With transition-state theory on optB88-vdW//r2SCAN+rVV10, we obtain for the reaction [C2H3O2]* + HfCp2Me2 → Me* + [C2H3O2]Hf(C5H5)2Me* (HfCp2Me2 = bis(cyclopentadienyl)dimethylhafnium) at a full inhibitor layer of acetic acid (bound by AcOH → C2H3O2* + ½ H2; 7.4 per nm²) on bare W(110) (1.48 nm² cell, gas at 10 Pa) (remark: not checked against measurements; from a constrained structure, not a true saddle; the final products' energy is unknown; with estimated vibrations) a log10(net TOF / s⁻¹) at 150 °C, without competing reactions of -82.7, a log10(net TOF / s⁻¹) at 250 °C, without competing reactions of -67.6 and a log10(net TOF / s⁻¹) at 350 °C, without competing reactions of -57.4.

With PBEsol on rescaled r2SCAN geometries, we obtain for the fluorine interstitial (Fᵢ) in AlNi₃ in Pm3̄m (lowest-energy site, F coordinated by 1 Al and 3 Ni, relative to gas-phase F₂) (remark: not checked against measurements; run without spin, though r2SCAN would give the crystal moments) an E_sol (no ZPE) of 1.04 eV and a ZPE-corrected solution energy (ZPE from r2SCAN) of 1.09 eV.

With ωB97X-D3(BJ), we obtain for an intermediate in the gas-phase ligand-exchange reaction MoO₂F₂ + BH₃ → MoH(O)₂F + BH₂F (singlet, whose only reacting bonds are the old Mo-F and the new Mo-H, off the path) a distance between the B and F atoms that become bonded in the reaction of 3.91 angstrom and a bond order (Mayer) of the B–F bond formed on going from reactants to products of 0.00.

Calculations on the reaction HfCl4 → HfCl3* + Cl* (dissociative adsorption) on bare rutile TiO2(110) (cell cross-section 1.15 nm² parallel to the surface) with HSE06-D3(BJ)//r2SCAN+rVV10 (remark: not checked against measurements; sensitive to the slab's thickness) yield a binding energy before reaction (negative if bound) of -2.52 eV, a reaction energy ΔE, separated reactants → product of -2.18 eV and a best-site reaction energy, separated reactants to product (best of the sites found) of -3.48 eV.

With ωB97M-V//ωB97X-D3(BJ), we obtain for gas-phase negative ion formation via e⁻ + SiHBr₂ → SiBr₂ + H⁻ (remark: not checked against measurements) a thermochemical reaction threshold ΔE(0 K) of 1.12 eV.

Calculations on H interstitial in amorphous In-Ga-Zn-O (In:Ga:Zn = 1:2:1) (H attached to both In (1.75 Å) and Ga (1.81 Å), 2.19 Å from the closest O, charge state q = -1) with r2SCAN (remark: a learned potential made the glass; this method's wavenumbers just missed their lab check) yield a wavenumber of the stiffest harmonic H mode of 1809 1/cm and a Bader charge on H of -0.41 e.

Calculations on the reaction O-H* + MoO2Cl2 → O-MoO2Cl* + HCl at a full inhibitor layer of (dimethylamino)trimethylsilane (bound by SiMe3(NMe2) + H* → SiC3H9* + C2H7N; 2.8 per nm²), less one molecule per cell, on amorphous SiO2 with 4.1 OH per nm² (1.45 nm² cell) with r2SCAN+rVV10 (remark: not checked against measurements; one patch of a glass that a learned potential made; the slab has a lower form) yield a saddle-point energy relative to the isolated reactants of 0.29 eV, a transition-state energy relative to the adsorbed state of 0.80 eV, an adsorbed-product state energy with respect to the isolated reactants of -0.15 eV and an energy of the separated products relative to the separated reactants of 0.21 eV.

Calculations on the reaction SiH3CH3(g) → SiH2CH3* + H* (dissociative adsorption) at the two atoms of one dimer (bare Si and bare Si) on adsorbate-free Si₀.₇₅Ge₀.₂₅(001)-(2×1) (cell cross-section 2.41 nm² parallel to the surface) with rev-vdW-DF2//r2SCAN+rVV10 (remark: r2SCAN+rVV10 missed its lab check on barriers; one random arrangement of the alloy) yield a forward reaction barrier from the adsorbed state of 0.47 eV, an energy of the transition state above the separated reactants of -0.14 eV, a barrier for the reverse reaction of 1.92 eV and an overall reaction barrier, maximum energy rise from any state to a subsequent state of 0.47 eV.

With r2SCAN+rVV10, we obtain for an antipolar o-ZrO₂ (201) film (Pbca, freestanding, 5 cation layers thick) (10.1 x 5.3 x 5.1 Å reference cell for hkl, uncovered surfaces) (remark: not checked against measurements; it may have no barrier to the lower form; only metastable) a γ_surf (mean of both faces) of 1.78 J m⁻², an excess energy over the monoclinic bulk crystal (space group P21/c) of 857.4 meV per cation, a relative energy (vs. this slab's lowest-energy structure found) of 14 meV per cation and an absolute difference in E_vac between the top and bottom surfaces of 0.28 eV.

Calculations on BaZrO₃ with the perovskite structure ((111) layer biaxially strained by -2%, P1̄ space group) with r2SCAN+rVV10 (remark: not checked against measurements; its symmetry isn't settled) yield an effective coordination number (ECoN) of Zr of 6, a greatest distance of any Zr atom from its ideal site of 0.00 angstrom and a greatest distance of any O atom from its ideal site of 0.17 angstrom.

Experiment gives NiP2 (Pa-3) a = 5.471 Å (pyrite, single crystal). Calculations on pyrite-type NiP₂ with r2SCAN yield a length of lattice vector a of 5.441 angstrom.

With PBE0-D3(BJ), we obtain for the gas-phase reaction Al(NEtMe)3 + NH3 → Al(NH2)(NEtMe)2 + HNEtMe (remark: not checked against measurements; the saddle lies below the separated products; the reactants first form a complex; the barrier from the reactants' complex may be much higher) a ΔH^‡ at 298 K for one step, referenced to isolated reactants of -44.9 kJ/mol and a S(TS) − ΣS(separated reactants) at 298 K and 1 bar, one step of -162 J/(mol K).

With harmonic transition-state theory on r2SCAN+rVV10//rev-vdW-DF2, we obtain for the elementary step CHNH₂* → CHNH* + H* on β-Mo₂N(001) (Mo/N termination) (remark: the same calculation in rev-vdW-DF2 missed its lab check on barriers) a base-10 logarithm of the forward reaction rate constant in s⁻¹ at 200 °C of 5.9, a base-10 logarithm of the forward reaction rate constant in s⁻¹ at 300 °C of 7.1, a base-10 logarithm of the forward reaction rate constant in s⁻¹ at 400 °C of 8.0 and a log10 of the reverse rate constant in s⁻¹ at 300 °C, per site at unit coverages of 0.1.

With r2SCAN-D4//ωB97X-D3(BJ), we obtain for O⁺ fragment ion production via e⁻ + FNO₂ → FNO + O⁺ + 2e⁻ in the gas phase (remark: not checked against measurements) a thermochemical reaction threshold ΔE(0 K) of 16.95 eV.

With harmonic transition-state theory on optB88-vdW//rev-vdW-DF2, we obtain for SiHOH* → OH* + SiH* on Si-terminated Mo₃Si(110) (remark: the same calculation in rev-vdW-DF2 missed its lab check on barriers) a base-10 logarithm of the forward reaction rate constant in s⁻¹ at 200 °C of 7.7, a base-10 logarithm of the forward reaction rate constant in s⁻¹ at 300 °C of 8.5, a base-10 logarithm of the forward reaction rate constant in s⁻¹ at 400 °C of 9.1 and a log10 of the reverse rate constant in s⁻¹ at 300 °C, per site at unit coverages of 10.0.

Calculations on a Se atom (bonded to 2 Ni and 2 Al of the surface) of reacted H2Se (split into Se (on Al and Ni) and 2 × H (on Ni)) on bare NiAl(110) (coverage 1.08 per nm²) with RPBE ΔSCF on r2SCAN+rVV10 geometries (remark: not checked against measurements; other products may be lower) yield a Se 3d5/2 binding energy shift relative to Se bonded to 2 H in gas-phase H₂Se, with the work function of the adsorbate-free surface added of -3.72 eV.

With LAK on r2SCAN geometries, we obtain for a Ga atom (neighbours O at 1.87, 1.88, 2.03 and 2.08 Å; H at 1.56 Å; nearest metal Ga at 2.90 Å; 1.56 Å from the defect) at an O vacancy holding one H (charge -1; as H on metal; the missing O was bonded to 3 Ga; nearest metals Ga at 1.5 Å, Ga at 1.6 Å, Ga at 2.1 Å, Ga at 2.7 Å and Ga at 3.4 Å) in amorphous In-Ga-Zn oxide (In:Ga:Zn = 1:4:1) (remark: such values missed their lab check; a learned potential made the glass; metals trap two of the electrons, and in HSE06 such forms are almost never as stable as charge +1) a ⁷¹Ga NMR quadrupolar coupling parameter C_Q of 36.7 MHz and a quadrupolar asymmetry of 0.66.

With r2SCAN+rVV10, we obtain for an O atom (in O2; bonded to O, and to Si of the surface; one of 2 alike) of reacted O2 (inserted into a surface Si-Si bond) on H:Si₀.₅Ge₀.₅(100)-(2×1) with both atoms of every dimer singly H-terminated (surface coverage 0.82 nm⁻²) (remark: one random arrangement of the alloy; other products may be lower) a d(O–O) of 1.49 angstrom, an O–Si(surf) bond length of 1.68 angstrom and a vertical offset Δz from the highest non-H atom of the pre-adsorption surface of 0.9 angstrom.

Calculations on an O atom (bonded to 2 In and 1 Ga; to 3 In and 1 Ga without the defect; 3.38 Å from the defect) at interstitial H (charge -1; as a hydroxyl; nearest metals Zn at 2.5 Å, Zn at 2.6 Å, Ga at 2.7 Å, In at 2.8 Å and Ga at 3.0 Å) in a-InGaZnO (In:Ga:Zn = 2:1:1) with r2SCAN (remark: not checked against measurements; a learned potential made the glass; the structure isn't a minimum in HSE06; metals trap two of the electrons, and in HSE06 such forms are almost never as stable as charge +1; includes a lasting rearrangement of the glass; without the cell's charged background, about 0.2 eV higher per unit of positive charge; with the core hole its sign may differ) yield an initial-state O 1s core-level shift (CLS) from the mean O binding energy in the defect-free film of -0.36 eV and an initial-state contribution to the O 1s binding energy shift, referenced to the same atom with no defect present of -0.64 eV.

With ωB97M-V//ωB97X-D3(BJ), we obtain for the gas-phase dissociation TeOCl2⁺ → TeCl2⁺ + O (remark: not checked against measurements) a ΔE of dissociation at 0 K of 2.15 eV.

Calculations on the reaction Al* + 3 F* → Al vacancy + AlF3(g) at a top Al atom (originally bonded to 3 O and 3 F) on fluorine-passivated α-Al₂O₃(0001) with 15.3 fluorine atoms per nm² (simulation cell with a 1.37 nm² cross-section parallel to the surface) with RPBE//r2SCAN+rVV10 (remark: not checked against measurements) yield an energy to desorb the etch product of 2.45 eV.

Calculations on a gain peak (mostly the Ge-H stretch of GeH bonded to Ge and two Si) in the infrared difference spectrum (after less before, reacting groups only, field normal to the surface, 20 cm-1 line width) of the step PH3(g) → PH2* + H* (at the two atoms of one dimer (bare Ge and bare Ge)) on bare silicon (001) surface with a 2×1 reconstruction (cell covering 2.4 square nanometres) with r2SCAN+rVV10 (remark: not checked against measurements; this method's intensities are noisy on Si and Ge, and weak ones by twofold or more; the product may have lower forms) yield an IR intensity gain per cell, expressed as a single line of equal peak height of 19 km/mol.

With RPBE on r2SCAN geometries, we obtain for the (111) intrinsic stacking fault in a random fcc Cu₀.₇₅Au₀.₂₅ alloy (no solute redistribution) (remark: the same calculation in r2SCAN missed its lab check) a stacking fault energy (SFE) of 36.9 mJ/m².

With r2SCAN, we obtain for Pt on Ag's site in Ag in Fm-3m (108-site supercell) a Bader charge on Pt of -0.52 e, a d_min(Pt-Ag) of 2.88 angstrom, an off-centre shift of platinum relative to its lattice site of 0.00 angstrom, a nearest-neighbour coordination of platinum of 12, a relaxation volume ΔV_rel of -3.6 Å3 and a mean diagonal elastic dipole component (P_11 + P_22 + P_33)/3 of -2.3 eV.

Calculations on gaseous TiCpMe2⁻ (triplet, anion of: (cyclopentadienyl)dimethyltitanium) with ωB97X-D3(BJ) yield a charge on the Ti atom from Hirshfeld population analysis (HPA) of 0.21 e, a net Hirshfeld charge on the C₅H₅ ligand of -0.40 e, a Hirshfeld group charge of each methyl ligand of -0.40 e, a Hirshfeld spin density on Ti of 1.69, a Hirshfeld spin on Cp of 0.22 and a spin population (Hirshfeld) of each Me ligand of 0.04.

With PBEsol, we obtain for Ga migration by the vacancy mechanism in C in Fd-3m (path: the lowest for long-range travel, on C's site, paired with a vacancy of C, charge -2) (remark: depends on the cell's size) an E_m of 7.90 eV.

Calculations on rock-salt YSe in Fm3̄m (crystal structure from r2SCAN) with LAK + Boltzmann transport with a constant relaxation time (remark: the same calculation in r2SCAN missed its lab check on Hall coefficients for a constant mean free path; the lattice has imaginary phonons at 295 K in one or more functionals) yield a low-field ordinary Hall constant at 295 K (positive if hole-like) of -2.43 ×10⁻¹⁰ m³/C.

Calculations on gaseous Si(OEt)3 (name: triethoxosilicon) with B2GP-PLYP-D3(BJ)//ωB97X-D3(BJ) (remark: not checked against measurements) yield a vertical ionization potential of 7.35 eV, a first adiabatic ionization energy of 5.71 eV, a vertical electron affinity (VEA) of 0.41 eV, an AEA of 1.35 eV and a vertical detachment energy (VDE) of the anion of 2.27 eV.

Calculations on polar Pca2₁ ZrO₂ with cation-site Nb and anion-site N fractions of 3.12% and 1.56% respectively (at zero stress, one Zr₃₁NbO₆₃N SQS realization, spatially uniform switching, roles of polar and spacer layers exchanged) with LDA (remark: not checked against measurements) yield an energy of the polarization-reversed state with respect to the starting state, for a fixed dopant arrangement of 3.2 meV per formula unit and a ½ΔP on switching, c-axis component of 57.1 μC/cm².

Calculations on gaseous WI (name: tungsten monoiodide) with binary-encounter-Bethe (BEB) theory on Hartree-Fock orbitals with an ωB97M-V threshold (remark: not checked against measurements; its ionization threshold is unsure; Hartree-Fock's electronic state may differ from DFT's) yield a peak electron-impact total ionization cross section (TICS) of 12.1 Å² and an incident electron energy at maximum ionization cross section of 52 eV.

Calculations on chlorine interstitial in a-Ga₂O₃ (charge -1, as a chloride ion, with Cl bonded to Ga at 2.36 Å, Ga at 2.46 Å, Ga at 2.59 Å) with r2SCAN (remark: a learned potential made the glass) yield a largest harmonic vibrational wavenumber with only the defect atoms free to move of 278 1/cm and an atoms-in-molecules (AIM) charge on that chlorine atom of -0.66 e.

Calculations on the reaction RuOF4(g) + 3 CH3OH(g) → Ru(s) + 2 CF2O(g) + CO2(g) + 6 H2(g) with RPBE//rev-vdW-DF2 (remark: this method missed its lab check, putting depositions too far uphill) yield a ΔE_elec of reaction of -0.45 eV, a reaction free energy at 200 °C with each gas at 1 bar of -4.24 eV, a reaction free energy at 300 °C with each gas at 1 bar of -4.79 eV and a reaction free energy at 400 °C with each gas at 1 bar of -5.35 eV.